Simulation summary

## Sr2FeO4 [I4/mmm], spins up-up-down-down
WC results
remark: doubtful
ΔE vs. the FM-start solution: 97.26 meV per Fe atom

## yttrium iron copper oxide (YFe4Cu3O12) [Im-3], tetrahedral spin order
AM05 results
remark: doubtful
ΔE vs. the FM-start solution: 56.56 meV per Fe atom

## intermetallic TiFeIrZn [F-43m], tetrahedral spin order
DFT (r2SCAN) results
remark: doubtful
ΔE vs. the FM-start solution: 9.645 meV per Fe atom

## FeGa2Al6 [P-62m], spins up-up-down
DFT (LDA) results
remark: doubtful: it includes the strain energy of another functional's geometry
ΔE vs. the FM-start solution: -1.576 meV per Fe atom

## strontium actinium iron oxide (SrAcFeO4) [I4mm], uud state
N12 results
remark: doubtful
ΔE vs. the FM-start solution: 191.1 meV per Fe atom

## intermetallic FeCuAl [P4/nmm], up-up-down-down spin configuration
DFT (r2SCAN) results
remark: doubtful
ΔE vs. the FM-start solution: 250.5 meV per Fe atom

## intermetallic TaFe [Pm-3m], up-up-down-down spin configuration
DFT (LDA) results
remark: doubtful
ΔE vs. the FM-start solution: 46.98 meV per Fe atom

## intermetallic Nb2Fe3Ni [R-3m], uud state
LDA (VWN) results
remark: doubtful
ΔE vs. the FM-start solution: 58.30 meV per Fe atom

## tantalum iron telluride (TaFeTe2) [P3m1], uud state
DFT (LDA) results
remark: doubtful: it includes the strain energy of another functional's geometry
ΔE vs. the FM-start solution: -2.911 meV per Fe atom

## intermetallic FeIr2 [P-3m1], magnetic ordering: 120° spiral
AM05 results
remark: doubtful
ΔE vs. the FM-start solution: -24.24 meV per Fe atom

## platinum iron nickel silicide (Pt2FeNi2Si2) [C2/m], magnetic ordering: 120° spiral
DFT (r2SCAN) results
remark: doubtful
ΔE vs. the FM-start solution: 10.04 meV per Fe atom

## magnesium iron oxide (Mg2FeO4) [Cmmm], magnetic ordering: 120° spiral
DFT (LDA) results
remark: doubtful: the smearing may have much effect on the result
ΔE vs. the FM-start solution: 4.162 meV per Fe atom